r2SCAN meta-GGA predicts that monoclinic Ga2Si in P2/c, #13 has a D_calc of 4.69 g/cm³, a formation energy with respect to competing phases of 26 meV atom⁻¹, an E_coh of 3.42 eV/atom and a N(EF) of 0.13 per eV per atom.

r2SCAN meta-GGA predicts that monoclinic Sr2Mg3O5 in C2/m, #12 has a D_calc of 4.33 g/cm³, a formation energy with respect to competing phases of 231 meV atom⁻¹ and an E_coh of 5.04 eV/atom.

r2SCAN+rVV10 gives rhombohedral Cd2AlSbSe2 in R3m, #160 a D_calc of 5.15 g/cm³, a formation energy with respect to competing phases of 8 meV atom⁻¹ and an E_coh of 3.01 eV/atom.

r2SCAN+rVV10 predicts that monoclinic Pb2TiO6 in C2/c, #15 has a D_calc of 8.03 g/cm³, a formation energy with respect to competing phases of 54 meV atom⁻¹ and an E_coh of 4.89 eV/atom.